ZrS₂Br₂ (space group C2/m) was studied in PET-OMAD-S+D3(BJ) (machine-learned potential), where its lowest zone-center optical phonon frequency (negative if imaginary) equals 64.00 cm^-1.
Within HSE, Rh2Sn3Pb (space group Fmm2) is found to have a lowest zone-center optical phonon frequency (negative if imaginary) of 85.74 cm^-1.
Within PET-OMat-S (machine-learned potential), ZnCN₂ (space group P6₃/mmc) is found to have a lowest zone-center optical phonon frequency (negative if imaginary) of 47.23 cm^-1.
Within PET-OMat-S (machine-learned potential), K₂TiBr₄I₂ (space group C2/m) is found to have a lowest zone-center optical phonon frequency (negative if imaginary) of -30.35 cm^-1.
La₂SiBr₂ (space group R-3m) was studied in rVV10, where its lowest zone-center optical phonon frequency (negative if imaginary) equals 64.65 cm^-1.
cubic Cs₂TiI₆ was studied in N12, where its lowest zone-center optical phonon frequency (negative if imaginary) equals 22.27 cm^-1 and its birefringence (n_e − n_o) equals 0.000.
Pb4Ga4GeS12 (space group P-421c) (+1.2% biaxial strain in the (001) plane) was studied in PET-OMAD-S (machine-learned potential), where its lowest zone-center optical phonon frequency (negative if imaginary) equals 26.10 cm^-1.
Zn₂BiI (zinc bismuth iodide) (space group P4/mmm) was studied in GGA-PBEsol, where its lowest zone-center optical phonon frequency (negative if imaginary) equals 22.51 cm^-1.
intermetallic Y₃Ru₂Pb (space group P4/mmm) was studied in GGA-PBEsol, where its lowest zone-center optical phonon frequency (negative if imaginary) equals 49.16 cm^-1.
ZnHgSSe (space group P2/m) was studied in PET-OMAD-S (machine-learned potential), where its lowest zone-center optical phonon frequency (negative if imaginary) equals -112.3 cm^-1.
Mg₅BeSSe₅ (space group R3) was studied in GGA-PBEsol, where its lowest zone-center optical phonon frequency (negative if imaginary) equals 59.40 cm^-1, its average ε_∞ equals 4.898, its directionally averaged long-wavelength refractive index equals 2.213 and its birefringence (n_e − n_o) equals 0.028.
Within r²SCAN, InAl11O17 (space group P63/mmc) (+2% biaxial strain in the (10-10) plane, other dimensions held) is found to have a lowest zone-center optical phonon frequency (negative if imaginary) of 35.11 cm^-1, an average ε_∞ of 3.069 and a directionally averaged long-wavelength refractive index of 1.752.
ScMnGe (scandium manganese germanide) (space group I4/mmm) was studied in GGA-PBEsol, where its lowest zone-center optical phonon frequency (negative if imaginary) equals 136.1 cm^-1.
Within MACE-MPA-0 (machine-learned potential), CsCaP (cesium calcium phosphide) (space group P4/nmm) is found to have a lowest zone-center optical phonon frequency (negative if imaginary) of 54.79 cm^-1.
Hf3V3GeSi2 (space group P-62m) was studied in PET-OMat-S (machine-learned potential), where its lowest zone-center optical phonon frequency (negative if imaginary) equals 102.3 cm^-1.
Within EAM (force field), intermetallic CoPt₂Cu (space group P4/mmm) is found to have a lowest zone-center optical phonon frequency (negative if imaginary) of 79.36 cm^-1.
Ga₄B₃Sb₇ (space group R3) was studied in MACE-MPA-0 (machine-learned potential), where its lowest zone-center optical phonon frequency (negative if imaginary) equals 58.70 cm^-1.
intermetallic Rb₂KCu₃Bi₂ (space group R-3m) was studied in MACE-MPA-0 (machine-learned potential), where its lowest zone-center optical phonon frequency (negative if imaginary) equals -68.88 cm^-1.
ScPt₅As (scandium platinum arsenide) (space group P4/mmm) was studied in HSE, where its lowest zone-center optical phonon frequency (negative if imaginary) equals 82.48 cm^-1.
intermetallic CrMn₂Pt (space group Fm-3m) was studied in GGA-PBEsol (remark: doubtful), where its lowest zone-center optical phonon frequency (negative if imaginary) equals 192.4 cm^-1.
Cs₂OsCl₂Br₄ (space group I4/mmm) was studied in SevenNet-0 (machine-learned potential), where its lowest zone-center optical phonon frequency (negative if imaginary) equals 15.33 cm^-1.
Within PET-OMAD-S (machine-learned potential), PtAg2Au2 (space group Cm) is found to have a lowest zone-center optical phonon frequency (negative if imaginary) of 87.98 cm^-1.
Within MACE-MPA-0 (machine-learned potential), PtNi2CuRu4 (space group P4mm) is found to have a lowest zone-center optical phonon frequency (negative if imaginary) of 67.18 cm^-1.
Within HSE, K2AgAuTe2 (space group P-6m2) is found to have a lowest zone-center optical phonon frequency (negative if imaginary) of 30.56 cm^-1.